Calculated properties

Within r2SCAN meta-GGA, a S$_{O}$ center (3-fold site) in a sheet of MnTeMoO$_6$ (1-in-24 replacement) (remark: not the ground state; doubtful) is found to have an E$_{vac}$ − E$_{VBM}$ of 6.15 eV.
The (110) surface of Nb8Rh (space group I4/mmm) (20.5 Å film) was studied in r2SCAN meta-GGA, where its DOS within ~0.2 eV of E$_F$ equals 0.883 states/eV per atom.
A V$_{Ta}^{×}$ center in tantalum niobium titanium carbide TaNb$_4$TiC$_3$ (space group Cm) (supercell of 36 atoms) was studied in r2SCAN meta-GGA, where its mean radial shift ⟨Δr⟩ of the defect's first neighbours (negative if inward) equals 0.061 Å and its largest displacement of a host atom equals 0.092 Å.
the yttrium palladium silicide YPd$_7$Si$_2$ (space group I4/mmm) was studied in DFT (PBEsol), where its calculated band gap equals 0.00 eV.
AlGa$_3$S$_4$F$_4$ (space group P3m1) was studied in DD-PBE0, where its calculated band gap equals 5.79 eV.
Within r2SCAN meta-GGA, a Sn$_{Nb}$ center (site 5 of 5) in intermetallic TaNb$_5$Co$_7$ (space group R3m) (20% Sn substitution) (remark: doubtful: the cells may be in different spin or electronic states, so their differences needn't come from the stated change) is found to have a unit-cell parameter a of 4.844 Å, a length of lattice vector c of 27.06 Å, a mean distance between the dopant and its 8 nearest neighbours of 2.741 Å and a relative change in volume per atom of 4.729 %.
A Se$_{Te}^{×}$ center in Zn$_4$S$_2$SeTe (space group P$\bar{4}$m2) (supercell of 32 atoms) was studied in r²SCAN0, where its calculated maximum gap around the Fermi energy equals 2.897 eV and its calculated E$_{LUMO}$ − E$_{HOMO}$ equals 2.897 eV.
BaIrO3 (space group C2/c) was studied in HSE06 hybrid DFT, where its DOS within ~0.4 eV of E$_F$ equals 0.409 states/eV per atom.